{"compound": "cubic BAs", "space_group": "No. 216", "system": "Br hopping between interstitial positions, path: the lowest for long-range travel, charge +1", "method": "HSE06", "remark": "an unconfirmed saddle; not checked against measurements", "lowest principal value of the saddle's elastic dipole less the ground state's orientation average (positive if it expands the crystal) [eV]": -7.1, "middle principal value of the saddle's elastic dipole less the ground state's orientation average (positive if it expands the crystal) [eV]": -6.3, "highest principal value of the saddle's elastic dipole less the ground state's orientation average (positive if it expands the crystal) [eV]": 16.1}
{"compound": "bixbyite Y₂O₃", "system": "Ca_{Y}–Zr_{Y} complex, charge -1, spin 1/2, on the Y site with 6 O at a mean 2.28 Å and the Y site with 6 O at a mean 2.28 Å, about C1 symmetry, nucleus: Y with 6 O at 2.27 to 2.33 Å, 3.82 Å from the atom with the most spin", "method": "PBEsol on HSE06 geometries", "net spin on the atom (in its Voronoi cell) [electrons]": 0.104}
{"compound": "crystalline Si₃Ge (P-4m2) with 1.9×10²⁰ cm⁻³ of Sb impurities at 1.56% Ge-site occupancy", "system": "neutral dopants arranged periodically in an ordered alloy, fixed undoped r2SCAN cell, without spin-orbit interaction", "method": "LAK on r2SCAN geometries", "remark": "not checked against measurements; the sampled k-points may miss some valleys", "Fermi level above the conduction band edge (undoped host with as many electrons in jellium) [eV]": 0.200}
{"compound": "o-Hf₀.₅Zr₀.₅O₂(100) on a-SiO₂", "system": "O atom (bonded to 2 Zr at 2.12 to 2.29 Å and 2 Hf at 2.16 to 2.18 Å; 2.5 Å from the defect's centre; 5.2 Å into the orthorhombic Hf0.5Zr0.5O2 from the interface) at an O vacancy (charge 0; 4.5 Å into the orthorhombic Hf0.5Zr0.5O2 from the interface) in a stack", "method": "r2SCAN ΔSCF on HSE06 geometries", "remark": "atoms' shifts narrowly missed their lab check; one small model of the interface; the alloy is an ordered stand-in", "core-level O 1s binding-energy shift (relative to the same atom without the defect) [eV]": 0.01}